First-principles data

Na4MnPu3Se8 (space group R-3m) / r2SCAN+rVV10 / magnetization M 1.2 Bohr magnetons per atom
RbKTcBr6 (space group P-31c) / r2SCAN+rVV10 / magnetization M 0.0 Bohr magnetons per atom
EuPdIn2 (space group Cmcm) / DFT-r2SCAN / magnetization M 1.8 Bohr magnetons per atom
Sc2Fe3Ru (space group R-3m) / DFT-r2SCAN / magnetization M 1.0 Bohr magnetons per atom
PbCrOsO6 (space group P312) / DFT-r2SCAN / magnetization M 0.0 Bohr magnetons per atom
Li2CrTiO4 (space group Pnma) / r2SCAN+U / magnetization M 0.2 Bohr magnetons per atom
Ca2MnO4 (space group I41/acd) / r2SCAN+U / magnetization M 0.0 Bohr magnetons per atom
Y3RhIr2 (space group P4/mmm) / DFT-r2SCAN / magnetization M 0.0 Bohr magnetons per atom
HfMo3Mn8 (space group P3m1) / DFT-r2SCAN / magnetization M 0.0 Bohr magnetons per atom
CoGa2IO8 (space group Cmmm) / DFT-r2SCAN / magnetization M 0.0 Bohr magnetons per atom
FeScO3 (space group P63/mmc) / r2SCAN+U / magnetization M 0.0 Bohr magnetons per atom
KMoH2Cl8 (space group P-1) / r2SCAN+U+rVV10 / magnetization M 0.1 Bohr magnetons per atom
NaGd3Ti2Sb2O14 (space group C2/m) / DFT-r2SCAN / magnetization M 0.3 Bohr magnetons per atom
Sc9C2Bi3 (space group P-3m1) / DFT-r2SCAN / magnetization M 0.0 Bohr magnetons per atom
Sr3Fe2NbO9 (space group P-3m1) / r2SCAN+U / magnetization M 0.6 Bohr magnetons per atom
Rb2Tl3PuO6 (space group C2/m) / r2SCAN+U / magnetization M 0.0 Bohr magnetons per atom
Ba6PSe4 (space group Cmcm) / r2SCAN+rVV10 / magnetization M 0.1 Bohr magnetons per atom
NaPbN (space group P-1) / DFT-r2SCAN / magnetization M 0.0 Bohr magnetons per atom
Ce3AgGeS7 (space group P63) / DFT-r2SCAN / magnetization M 0.2 Bohr magnetons per atom
Yb2Cu3(TeO3)4Cl4 (space group P-1) / r2SCAN+rVV10 / magnetization M 0.0 Bohr magnetons per atom
CrSeCl (space group P3m1) / r2SCAN+rVV10 / magnetization M 1.0 Bohr magnetons per atom
Nb6RhSn (space group Pm-3) / DFT-r2SCAN / magnetization M 0.0 Bohr magnetons per atom
CaVP4O12 (space group C2/c) / r2SCAN+U / magnetization M 0.2 Bohr magnetons per atom
RbTl2MnS4 (space group I-42m) / r2SCAN+rVV10 / magnetization M 0.0 Bohr magnetons per atom